DFT results

[PBEsol] MgGeZnO3 (P3m1) (remark: doubtful): ε∞ (isotropic average) = 5.983
[LDA] hafnium ruthenium nickel silicide Hf2RuNiSi2 (R-3m), at 6 GPa: lattice parameter along the a axis = 3.874 Å, c-axis lattice parameter = 22.18 Å, ρ_calc = 9.898 g cm⁻³, nearest-neighbor distance averaged over all atoms = 2.452 Å, min. Ni–1NN distance = 2.380 Å, longest center-to-vertex distance in the Ni coordination polyhedron = 2.523 Å